First-principles data

bixbyite In₂O₃, complex of a gallium substitutional on indium and a molybdenum substitutional on indium (GaIn–MoIn), charge +3, on the In site with 6 O at 2.13 to 2.23 Å, atom: Mo with 6 O at 1.81 to 2.17 Å, part of the defect
functional: r²SCAN ΔSCF
remark: such values missed their lab check, which had only other elements; less sure, as charge may have moved towards the hole
core-level Mo 3d binding-energy shift (relative to Mo on In's site at charge +3): -0.09 eV
final-state (screening) part of the Mo 3d shift (relative to Mo on In's site at charge +3): 0.04 eV

a-SiO₂/ML-MoS₂, Mo atom (bonded to 1 F at 2.20 Å and 5 S at 2.37 to 2.39 Å; bonded to the added F; 3.1 Å into the monolayer MoS2 from the other interface) at an S vacancy with added 2 F (charge 0; 0.8 Å into the monolayer MoS2 from the interface) in a stack
functional: PBEsol ΔSCF on HSE06+D3(BJ) geometries
remark: atoms' shifts narrowly missed their lab check; one small model of the interface
core-level Mo 3d binding-energy shift (relative to the mean line inside the monolayer MoS2 without the defect): 0.37 eV
initial-state part of the Mo 3d shift (relative to the mean line inside the monolayer MoS2 without the defect): 0.44 eV
final-state (screening) part of the Mo 3d shift (relative to the mean line inside the monolayer MoS2 without the defect): -0.07 eV

2H-WSe₂, complex of a chlorine substitutional on selenium and a molybdenum substitutional on tungsten (ClSe–MoW), 2H polytype, at the measured lattice, charge +1, atom: Mo with 1 Cl at 2.47 Å and 5 Se at 2.52 to 2.53 Å, part of the defect
functional: r²SCAN ΔSCF
remark: such values missed their lab check, which had only other elements
core-level Mo 3d binding-energy shift (relative to Mo on W's site at charge 0): 0.61 eV
initial-state part of the Mo 3d shift (relative to Mo on W's site at charge 0): 0.64 eV
final-state (screening) part of the Mo 3d shift (relative to Mo on W's site at charge 0): -0.03 eV

amorphous HfO2 on monolayer MoS2, Mo atom (bonded to 5 S at 2.36 to 2.40 Å and 1 Cl at 2.81 Å; bonded to the added Cl; 3.0 Å into the monolayer MoS2 from the other interface) at Cl on S's site with added H (charge 0; spin moment 2 μB; 0.5 Å into the monolayer MoS2 from the interface) in a stack
functional: r²SCAN ΔSCF on HSE06+D3(BJ) geometries
remark: atoms' shifts narrowly missed their lab check; one small model of the interface; the mean of any spin-split line
core-level Mo 3d binding-energy shift (relative to the mean line inside the monolayer MoS2 without the defect): -0.76 eV

2H-WS2 in P63/mmc, C on S's site next to Mo on W's site, 2H polytype, at the measured lattice, charge 0, atom: Mo with 1 C at 2.02 Å and 5 S at 2.41 to 2.43 Å, part of the defect
functional: HSE06 ΔSCF on r²SCAN geometries
remark: such values missed their lab check, which had only other elements
core-level Mo 3d binding-energy shift (relative to Mo on W's site at charge 0): -0.15 eV